Relaxed structures from a DFT study of Ni substituting for Ir at the Σ5 (310)[001] symmetric tilt grain boundary in CsCl-type IrAl

They can include metastable forms and reference structures, such as a clean host or a free molecule. Learned potentials proposed many of the starting structures, and made any amorphous part.

A slab (Al78Ir77Ni), relaxed in r2SCAN with the first 24 atoms held:
156
Lattice="8.9808 0 0 0 9.4666 0 0 0 38.58" pbc="T T F"
Al 1.499 7.913 16.852
Al 4.492 7.913 16.852
Al 7.486 7.913 16.852
Al 1.499 1.309 17.515
Al 4.492 1.309 17.515
Al 7.486 1.309 17.515
Ir 0.002 5.98 17.542
Ir 2.995 5.98 17.542
Ir 5.989 5.98 17.542
Al 1.499 4.112 18.808
Al 4.492 4.112 18.808
Al 7.486 4.112 18.808
Ir 0.002 9.014 18.815
Ir 2.995 9.014 18.815
Ir 5.989 9.014 18.815
Al 1.499 1.297 20.113
Al 4.492 1.297 20.113
Al 7.486 1.297 20.113
Ir 0.002 5.979 20.097
Ir 2.995 5.979 20.097
Ir 5.989 5.979 20.097
Al 1.499 7.908 20.777
Al 4.492 7.908 20.777
Al 7.486 7.908 20.777
Al 1.511 5.026 6.506
Al 4.485 5.026 6.506
Al 7.489 5.058 6.484
Ir 0.028 3.236 7.343
Ir 5.971 3.236 7.343
Ni 2.999 3.274 7.429
Al 7.487 1.291 8.041
Al 1.504 1.324 8.056
Al 4.491 1.324 8.055
Ir 0.003 6.137 8.188
Ir 2.997 6.084 8.176
Ir 5.991 6.136 8.187
Al 1.489 4.256 9.12
Al 4.506 4.256 9.119
Al 7.488 4.263 9.113
Ir 0.005 8.997 9.115
Ir 2.997 9.027 9.106
Ir 5.987 8.998 9.115
Al 1.512 7.12 9.959
Al 4.483 7.119 9.959
Al 7.487 7.115 9.969
Ir 0.004 2.339 10.096
Ir 5.992 2.339 10.096
Ir 2.998 2.365 10.062
Al 1.504 0.418 10.932
Al 4.49 0.418 10.933
Al 7.487 0.412 10.931
Ir 0.004 5.191 11.029
Ir 2.997 5.193 11.025
Ir 5.991 5.191 11.029
Al 1.501 3.266 11.929
Al 4.492 3.266 11.929
Al 7.487 3.268 11.931
Ir 0.005 7.991 11.96
Ir 2.997 7.99 11.958
Ir 5.989 7.991 11.96
Ir 0.003 1.348 12.904
Ir 2.996 1.348 12.902
Ir 5.989 1.348 12.904
Al 1.501 6.109 12.903
Al 4.492 6.11 12.903
Al 7.487 6.111 12.905
Ir 0.003 4.192 13.833
Ir 2.996 4.191 13.83
Ir 5.99 4.192 13.833
Al 1.5 8.907 13.828
Al 4.492 8.907 13.828
Al 7.487 8.907 13.826
Al 1.499 2.299 14.8
Al 4.493 2.299 14.8
Al 7.487 2.3 14.8
Ir 0.003 7.037 14.794
Ir 2.996 7.037 14.794
Ir 5.989 7.037 14.794
Ir 0.002 0.339 15.742
Ir 2.996 0.338 15.743
Ir 5.989 0.339 15.742
Al 1.499 5.124 15.733
Al 4.493 5.124 15.733
Al 7.486 5.124 15.733
Ir 0.003 3.208 16.715
Ir 2.996 3.208 16.714
Ir 5.989 3.208 16.715
Ir 0.002 3.203 20.904
Ir 2.995 3.203 20.904
Ir 5.989 3.203 20.904
Ir 0.002 0.332 21.89
Ir 2.995 0.332 21.891
Ir 5.989 0.332 21.89
Al 1.499 5.121 21.896
Al 4.492 5.121 21.896
Al 7.486 5.121 21.896
Al 1.499 2.296 22.811
Al 4.492 2.296 22.811
Al 7.486 2.296 22.811
Ir 0.002 7.03 22.853
Ir 2.995 7.03 22.853
Ir 5.989 7.03 22.853
Ir 0.002 4.184 23.79
Ir 2.995 4.184 23.79
Ir 5.989 4.184 23.79
Al 1.499 8.891 23.808
Al 4.492 8.891 23.808
Al 7.486 8.891 23.808
Ir 0.002 1.347 24.709
Ir 2.996 1.347 24.709
Ir 5.989 1.347 24.709
Al 1.499 6.099 24.735
Al 4.492 6.099 24.735
Al 7.486 6.099 24.735
Al 1.499 3.261 25.683
Al 4.492 3.261 25.683
Al 7.486 3.261 25.683
Ir 0.002 7.982 25.703
Ir 2.995 7.982 25.703
Ir 5.989 7.982 25.703
Ir 0.002 5.152 26.606
Ir 2.996 5.152 26.606
Ir 5.989 5.152 26.606
Al 1.499 0.423 26.651
Al 4.493 0.423 26.651
Al 7.486 0.423 26.651
Ir 0.003 2.341 27.538
Ir 2.996 2.341 27.538
Ir 5.99 2.341 27.538
Al 1.499 7.04 27.661
Al 4.493 7.04 27.661
Al 7.486 7.04 27.661
Ir 0.003 8.967 28.495
Ir 2.996 8.967 28.495
Ir 5.99 8.967 28.495
Al 1.499 4.287 28.593
Al 4.493 4.287 28.593
Al 7.486 4.287 28.592
Al 1.499 1.417 29.471
Al 4.493 1.417 29.471
Al 7.487 1.417 29.471
Ir 0.001 6.163 29.475
Ir 2.995 6.163 29.475
Ir 5.989 6.163 29.475
Ir 0.003 3.307 30.369
Ir 2.996 3.307 30.369
Ir 5.99 3.307 30.369
Al 1.499 7.924 30.559
Al 4.493 7.924 30.559
Al 7.487 7.924 30.559
Ir 0.003 0.409 31.244
Ir 2.997 0.409 31.244
Ir 5.991 0.409 31.244
Al 1.5 2.237 32.083
Al 4.494 2.237 32.084
Al 7.487 2.237 32.083

A slab (Al78Ir77Ni), relaxed in r2SCAN with the first 24 atoms held:
156
Lattice="8.9808 0 0 0 9.4666 0 0 0 38.58" pbc="T T F"
Al 1.499 7.913 16.852
Al 4.492 7.913 16.852
Al 7.486 7.913 16.852
Al 1.499 1.309 17.515
Al 4.492 1.309 17.515
Al 7.486 1.309 17.515
Ir 0.002 5.98 17.542
Ir 2.995 5.98 17.542
Ir 5.989 5.98 17.542
Al 1.499 4.112 18.808
Al 4.492 4.112 18.808
Al 7.486 4.112 18.808
Ir 0.002 9.014 18.815
Ir 2.995 9.014 18.815
Ir 5.989 9.014 18.815
Al 1.499 1.297 20.113
Al 4.492 1.297 20.113
Al 7.486 1.297 20.113
Ir 0.002 5.979 20.097
Ir 2.995 5.979 20.097
Ir 5.989 5.979 20.097
Al 1.499 7.908 20.777
Al 4.492 7.908 20.777
Al 7.486 7.908 20.777
Al 1.501 5.065 6.491
Al 4.495 5.065 6.491
Al 7.488 5.065 6.491
Ir 0.005 3.241 7.346
Ir 2.999 3.241 7.345
Ir 5.993 3.241 7.346
Al 1.5 1.296 8.037
Al 4.494 1.296 8.037
Al 7.488 1.296 8.037
Ir 0.003 6.146 8.192
Ir 2.997 6.146 8.191
Ir 5.991 6.146 8.191
Al 1.5 4.26 9.11
Al 4.494 4.26 9.11
Al 7.488 4.26 9.11
Ir 0.002 8.995 9.115
Ir 2.995 8.995 9.115
Ir 5.989 8.995 9.115
Al 1.5 7.113 9.977
Al 4.493 7.113 9.977
Al 7.487 7.113 9.977
Ir 0.004 2.336 10.098
Ir 2.997 2.336 10.098
Ir 5.991 2.336 10.098
Al 1.5 0.413 10.931
Al 4.493 0.413 10.931
Al 7.487 0.413 10.931
Ir 0.003 5.186 11.028
Ir 2.997 5.186 11.028
Ir 5.99 5.186 11.028
Al 1.5 3.263 11.93
Al 4.493 3.263 11.93
Al 7.487 3.263 11.93
Ir 0.003 7.989 11.965
Ir 2.996 7.99 11.965
Ir 5.99 7.99 11.965
Ir 0.003 1.346 12.907
Ir 2.996 1.346 12.907
Ir 5.99 1.346 12.907
Al 1.499 6.107 12.904
Al 4.493 6.107 12.904
Al 7.487 6.107 12.904
Ir 0.003 4.191 13.834
Ir 2.996 4.191 13.834
Ir 5.99 4.191 13.834
Al 1.499 8.906 13.831
Al 4.493 8.906 13.831
Al 7.486 8.906 13.831
Al 1.499 2.299 14.801
Al 4.493 2.299 14.801
Al 7.486 2.299 14.801
Ir 0.002 7.035 14.795
Ir 2.996 7.035 14.795
Ir 5.989 7.035 14.795
Ir 0.002 0.339 15.743
Ir 2.996 0.338 15.743
Ir 5.989 0.338 15.744
Al 1.499 5.123 15.734
Al 4.493 5.124 15.734
Al 7.486 5.124 15.734
Ir 0.003 3.208 16.716
Ir 2.996 3.208 16.715
Ir 5.989 3.208 16.716
Ir 0.002 3.203 20.902
Ir 2.994 3.203 20.904
Ir 5.99 3.203 20.904
Ir 0.002 0.332 21.891
Ir 2.995 0.332 21.89
Ir 5.989 0.331 21.889
Al 1.499 5.122 21.896
Al 4.492 5.121 21.896
Al 7.485 5.122 21.895
Al 1.499 2.296 22.81
Al 4.493 2.297 22.81
Al 7.486 2.296 22.81
Ir 0.002 7.03 22.855
Ir 2.996 7.03 22.854
Ir 5.989 7.03 22.854
Ir 0.002 4.184 23.791
Ir 2.996 4.185 23.791
Ir 5.989 4.185 23.791
Al 1.499 8.891 23.807
Al 4.492 8.892 23.806
Al 7.485 8.891 23.807
Ir 0.002 1.347 24.712
Ir 2.995 1.348 24.708
Ir 5.989 1.348 24.708
Al 1.5 6.098 24.733
Al 4.492 6.098 24.737
Al 7.485 6.098 24.733
Al 1.499 3.263 25.682
Al 4.493 3.262 25.684
Al 7.486 3.263 25.682
Ir 0.002 7.982 25.702
Ir 2.996 7.984 25.702
Ir 5.988 7.983 25.702
Al 1.499 0.422 26.649
Al 4.493 0.428 26.649
Al 7.487 0.422 26.649
Ir 0.002 5.167 26.627
Ir 2.995 5.151 26.611
Ir 5.991 5.152 26.611
Ir 0.003 2.342 27.535
Ir 2.992 2.344 27.537
Ir 5.994 2.343 27.536
Al 1.5 7.035 27.651
Al 4.492 7.039 27.663
Al 7.486 7.035 27.652
Ir 0.002 8.927 28.497
Ir 2.995 8.966 28.491
Ir 5.991 8.966 28.491
Al 1.472 4.308 28.6
Al 4.492 4.287 28.596
Al 7.514 4.309 28.599
Ni 0.003 6.181 29.427
Al 1.5 1.415 29.466
Al 4.493 1.427 29.466
Al 7.485 1.414 29.466
Ir 2.96 6.17 29.474
Ir 6.024 6.17 29.473
Ir 0.002 3.296 30.359
Ir 2.985 3.317 30.363
Ir 6 3.317 30.362
Al 1.508 7.933 30.536
Al 4.492 7.928 30.548
Al 7.478 7.934 30.533
Ir 0.003 0.385 31.226
Ir 3.003 0.417 31.238
Ir 5.984 0.417 31.238
Al 1.496 2.228 32.08
Al 7.489 2.227 32.08
Al 4.494 2.255 32.072

A slab (Al78Ir77Ni), relaxed in r2SCAN with the first 24 atoms held:
156
Lattice="8.9808 0 0 0 9.4666 0 0 0 38.58" pbc="T T F"
Al 1.499 7.913 16.852
Al 4.492 7.913 16.852
Al 7.486 7.913 16.852
Al 1.499 1.309 17.515
Al 4.492 1.309 17.515
Al 7.486 1.309 17.515
Ir 0.002 5.98 17.542
Ir 2.995 5.98 17.542
Ir 5.989 5.98 17.542
Al 1.499 4.112 18.808
Al 4.492 4.112 18.808
Al 7.486 4.112 18.808
Ir 0.002 9.014 18.815
Ir 2.995 9.014 18.815
Ir 5.989 9.014 18.815
Al 1.499 1.297 20.113
Al 4.492 1.297 20.113
Al 7.486 1.297 20.113
Ir 0.002 5.979 20.097
Ir 2.995 5.979 20.097
Ir 5.989 5.979 20.097
Al 1.499 7.908 20.777
Al 4.492 7.908 20.777
Al 7.486 7.908 20.777
Al 1.501 5.066 6.491
Al 4.495 5.066 6.491
Al 7.488 5.066 6.491
Ir 0.005 3.242 7.345
Ir 2.999 3.242 7.345
Ir 5.993 3.242 7.345
Al 1.5 1.298 8.037
Al 4.494 1.297 8.037
Al 7.488 1.297 8.037
Ir 0.003 6.147 8.192
Ir 2.997 6.147 8.192
Ir 5.991 6.147 8.192
Al 1.5 4.261 9.11
Al 4.494 4.261 9.11
Al 7.488 4.261 9.11
Ir 0.002 8.996 9.115
Ir 2.995 8.996 9.115
Ir 5.989 8.996 9.115
Al 1.5 7.114 9.977
Al 4.493 7.114 9.977
Al 7.487 7.114 9.977
Ir 0.003 2.337 10.098
Ir 2.997 2.337 10.098
Ir 5.991 2.337 10.098
Al 1.5 0.415 10.931
Al 4.493 0.414 10.931
Al 7.487 0.414 10.931
Ir 0.003 5.187 11.028
Ir 2.997 5.187 11.028
Ir 5.99 5.187 11.028
Al 1.5 3.264 11.929
Al 4.493 3.264 11.929
Al 7.487 3.264 11.929
Ir 0.003 7.991 11.965
Ir 2.996 7.991 11.965
Ir 5.99 7.991 11.965
Ir 0.002 1.347 12.907
Ir 2.996 1.347 12.907
Ir 5.99 1.347 12.907
Al 1.499 6.108 12.904
Al 4.493 6.108 12.904
Al 7.487 6.108 12.904
Ir 0.003 4.191 13.833
Ir 2.996 4.191 13.834
Ir 5.99 4.191 13.834
Al 1.499 8.907 13.83
Al 4.493 8.907 13.831
Al 7.486 8.907 13.831
Al 1.499 2.3 14.801
Al 4.493 2.3 14.801
Al 7.486 2.3 14.801
Ir 0.002 7.036 14.795
Ir 2.996 7.036 14.795
Ir 5.989 7.036 14.795
Ir 0.002 0.339 15.743
Ir 2.996 0.339 15.743
Ir 5.989 0.339 15.743
Al 1.499 5.124 15.733
Al 4.493 5.124 15.733
Al 7.486 5.124 15.734
Ir 0.003 3.208 16.715
Ir 2.996 3.208 16.715
Ir 5.989 3.208 16.715
Ir 0.002 3.203 20.905
Ir 2.995 3.203 20.904
Ir 5.989 3.203 20.903
Ir 0.002 0.329 21.887
Ir 2.995 0.331 21.89
Ir 5.989 0.331 21.89
Al 1.499 5.121 21.896
Al 4.492 5.121 21.896
Al 7.486 5.121 21.896
Al 1.498 2.296 22.81
Al 4.493 2.297 22.81
Al 7.486 2.296 22.81
Ir 0.002 7.03 22.855
Ir 2.996 7.03 22.854
Ir 5.989 7.03 22.854
Ir 0.002 4.185 23.792
Ir 2.996 4.184 23.79
Ir 5.99 4.184 23.79
Al 1.499 8.891 23.807
Al 4.492 8.892 23.807
Al 7.485 8.891 23.807
Ir 0.002 1.347 24.708
Ir 2.996 1.349 24.71
Ir 5.989 1.349 24.71
Al 1.5 6.099 24.736
Al 4.493 6.098 24.739
Al 7.485 6.099 24.736
Al 1.498 3.262 25.683
Al 4.493 3.265 25.682
Al 7.488 3.262 25.683
Ir 0.002 7.984 25.705
Ir 2.996 7.984 25.703
Ir 5.988 7.984 25.703
Al 1.5 0.427 26.647
Al 4.493 0.428 26.649
Al 7.486 0.427 26.647
Ir 0.003 5.149 26.612
Ir 2.994 5.152 26.61
Ir 5.992 5.152 26.61
Ir 2.996 2.35 27.539
Ir 5.991 2.35 27.539
Ir 0.003 2.349 27.562
Al 1.503 7.043 27.655
Al 4.493 7.037 27.666
Al 7.484 7.043 27.655
Ir 0.003 8.977 28.496
Ir 2.997 8.97 28.491
Ir 5.99 8.97 28.491
Al 1.469 4.283 28.612
Al 4.493 4.297 28.595
Al 7.519 4.283 28.612
Al 1.509 1.421 29.455
Al 4.494 1.425 29.463
Al 7.479 1.421 29.454
Ir 0.003 6.183 29.468
Ir 2.986 6.165 29.479
Ir 6 6.164 29.479
Ni 0.003 3.283 30.332
Ir 2.966 3.313 30.369
Ir 6.021 3.313 30.368
Al 1.501 7.941 30.559
Al 4.494 7.923 30.555
Al 7.487 7.942 30.558
Ir 3.002 0.421 31.234
Ir 5.987 0.421 31.233
Ir 0.005 0.469 31.229
Al 1.506 2.254 32.057
Al 4.495 2.257 32.075
Al 7.481 2.253 32.057
